r²SCAN+rVV10 run on bare Al(110) following fluorine adsorption, 8.9 × 10¹⁴ cm⁻² F added, removal of one surface atom as AlF3(g), cell area 0.90 nm² (remark: not checked against measurements; a rebuilt layer, which a real surface needn't reach; an upper bound) finished: removal energy at the easiest site found, with any ligands taken from the surface = 2.29 eV
transition-state theory on optB88-vdW//r²SCAN+rVV10 (no better than guessing on published processes) run on bare Cu(111) vs. methylated amorphous SiO2 standing in for SiOCH, σ(Si-CH3) = 2.8 nm⁻², σ(OH) = 1.4 nm⁻², initial uptake of bis(ethylcyclopentadienyl)ruthenium after the inhibitor acetic acid (100 Pa; a full layer wherever it stays), precursor partial pressure 10 Pa (remark: r2SCAN+rVV10 missed its lab check on sticking probabilities; first steps on ideal surfaces, not a film's selectivity; one patch of a glass that a learned potential made; the slab may have a lower form; this approach missed its lab check on selectivity; uptake on Cu(111) is rough) finished: log10[uptake rate on Cu(111) / uptake rate on SiOCH] at 150 °C = -22.0, log10[uptake rate on Cu(111) / uptake rate on SiOCH] at 250 °C = -18.7, log10[uptake rate on Cu(111) / uptake rate on SiOCH] at 350 °C = -16.4
rev-vdW-DF2 run on elementary step CH2NH2* + * → CHNH2* + H* on C54-TiSi2(111) with Si termination (remark: this method missed its lab check) finished: E_a from the adsorbed reactant = 0.96 eV
scalar-relativistic r²SCAN run on isolated system of one neutral germanium atom and one neutral lutetium atom, most stable electronic state found finished: HOMO energy at 1.4 Å = -4.07 eV, HOMO energy at 1.5 Å = -4.12 eV, HOMO energy at 1.6 Å = -4.19 eV, HOMO energy at 1.8 Å = -4.41 eV, HOMO energy at 2 Å = -4.03 eV, HOMO energy at 2.2 Å = -4.14 eV